Crystal & Case & Functional & Remark & Standard deviation of the full EPR spectrum due to In, Ga and H hyperfine splittings [mT] & Second-moment width √M2 of the full In, Ga and H ESR hyperfine envelope omitting the nucleus with the largest share of M2 [mT] & Spin PR (fraction of the ~170-atom supercell) \\
\hline
InGaZnO₄ (amorphous) & O vacancy holding two H (charge +1; as two H on metals; the missing O was bonded to 1 Ga and 3 Zn; nearest metals Zn at 1.8 Å, Zn at 1.9 Å, Zn at 2.6 Å, Ga at 3.1 Å and In at 3.4 Å) & DFT (r2SCAN) & not checked against measurements; a learned potential made the glass; the structure isn't a minimum in HSE06; this form is never the stable one in HSE06 & 16.0 & 9.5 & 0.054 \\